We ran optB88-vdW//rev-vdW-DF2 on an adlayer of vtms on Cu(111) (0.9 nm² cell, vtms: vinyltrimethylsilane, SiC5H12) (remark: not checked against measurements; at best metastable in rev-vdW-DF2) and found that its mean adsorption energy per adsorbate (negative if bound) (3.3 per nm²) is -0.48 eV. We ran DFT-PBEsol on the band of the bend of OH bonded to Si (mixed with the Si-O stretch of OH bonded to Si; motion of the slab's own bonds; the 2nd highest in wavenumber of 4 such; one mode per cell) at the reacting site before the step O-H* + SiMe3(NMe2) → O-SiMe2(NMe2)* + CH4 on SiO2 (amorphous, surface OH: 4.1 nm⁻²) (lateral cell size 1.5 nm²) (remark: not checked against measurements; one small patch, and a learned potential made the glass) and found that its infrared intensity (per cell, field normal to the surface) is 0.0 km/mol. When the reaction SiH4(g) → SiH3* + H* (dissociative adsorption) at the two atoms of one dimer (bare Ge and bare Ge) on clean Ge(001)-2×1, strained by −1.5% in its plane (2.48 nm² cell) is calculated with transition-state theory on r²SCAN+rVV10 (remark: this method missed its lab check on barriers), the log10 of the rate of crossing the barrier in s⁻¹ (from the gas at 1 Torr, per free site, 300 °C) is 1.0, the log10 of the rate of crossing the barrier in s⁻¹ (from the gas at 1 Torr, per free site, 400 °C) is 1.3, the log10 of the rate of crossing the barrier in s⁻¹ (from the gas at 1 Torr, per free site, 500 °C) is 1.6, the log10 of the rate constant of crossing the barrier in s⁻¹ (from the adsorbed state, 300 °C) is 7.6, the log10 of the rate constant of crossing the barrier in s⁻¹ (from the adsorbed state, 400 °C) is 8.3 and the log10 of the rate constant of crossing the barrier in s⁻¹ (from the adsorbed state, 500 °C) is 8.8. When a 5-layer stack of WSe2 in AbA BcB CbC AcA CaC stacking (stacking written from the bottom layer up, anion sites capitalized) is calculated with rev-vdW-DF2 (remark: not checked against measurements), the mean electrostatic potential at layer 2's atoms minus layer 1's (from the bottom) is -41.8 mV, the mean electrostatic potential at layer 3's atoms minus layer 2's (from the bottom) is 0.0 mV, the mean electrostatic potential at layer 4's atoms minus layer 3's (from the bottom) is 51.5 mV and the mean electrostatic potential at layer 5's atoms minus layer 4's (from the bottom) is -9.2 mV. We ran DFT-r2SCAN on F-doped InGaZnO4 (R3m, 2.78% of O sites substituted, 1.4×10²¹ cm⁻³) (crystal with Ga and Zn in separate layers, periodic array of neutral dopants, site beside 1 Ga and 3 Zn, at the undoped r2SCAN lattice, site symmetry m, no spin-orbit coupling) (remark: not checked against measurements) and found that its theoretical band gap of the undoped host is 1.749 eV. We ran LAK on r²SCAN geometries on an O atom (bonded to 2 In and 1 Zn at 2.02 to 2.14 Å) in amorphous oxide with a metal composition of In:Ga:Zn = 4:2:3 (defect-free, melt-quenched sample 2) (remark: such values missed their lab check; a learned potential made the glass) and found that its quadrupole coupling C_Q of ¹⁷O is 2.78 MHz. We ran PBEsol ΔSCF on r²SCAN+rVV10 geometries on a Cl atom (bonded to Si; accepting an H bond from N; one of 2 alike) of intact adsorbed SiCl4 on NH2- and NH-covered beta-phase Si3N4(0001) (6.0 and 6.0 per nm², respectively) (surface concentration Γ = 0.67 nm⁻²) (remark: not checked against measurements) and found that its core-level Cl 2p3/2 binding-energy shift (relative to Cl bonded to Si in gaseous SiCl4) is -3.98 eV. We ran ωB97M-V/SMD//B3LYP-D4 with no outer waters on aqueous [CrF5(OH)] (octahedral, singlet) and found that its lowest Wiberg bond order from Cr to F is 0.74, its highest Wiberg bond order from Cr to F is 0.81 and its Wiberg bond order from Cr to hydroxide is 1.39. When vanadium (V, which isn't a vacancy) on Si's site in diamond cubic Si (space group Fd-3m) is calculated with DFT-HSE06 (remark: not converged with the cell's size; less sure for a partly filled d or f shell; this method missed its lab check), the transition level above valence band (0/-1) is 0.43 eV and the transition level below conduction band (0/-1) is 0.71 eV. When a Ga atom (bonded to 5 O; 3.52 Å from the defect) at an O vacancy (charge 0; the missing O was bonded to 3 In and 1 Zn; nearest metals In at 1.4 Å, In at 2.0 Å, In at 2.7 Å, Zn at 2.7 Å and Ga at 3.1 Å) in amorphous InGaZnO4 quenched at 3 K/ps is calculated with DFT-r2SCAN (remark: not checked against measurements; a learned potential made the glass; it may ionize in a larger cell; with the core hole its sign may differ), the initial-state Ga 1s binding-energy shift (relative to its element's mean in the defect-free film) is -0.07 eV and the initial-state Ga 1s binding-energy shift (relative to the same atom without the defect) is -0.06 eV. We ran optB88-vdW//rev-vdW-DF2 on the reaction CH3OH* → CH3* + OH* on Ru(0001) precovered with 1.3 (EtCp) per nm² (1.59 nm² cell) (remark: not checked against measurements) and found that its reaction energy (each species adsorbed separately) is -0.76 eV. When the transformation of Si(OH)3(CH3) plus H2O2 into Si(OH)3(OCH3) plus H2O under aqueous conditions (1 M undissociated species in pure water, implicit solvent only) is calculated with r²SCAN-D4/SMD//B3LYP-D4 (remark: checked against only a few measurements), the Gibbs energy of reaction at 25 °C is -323.1 kJ/mol.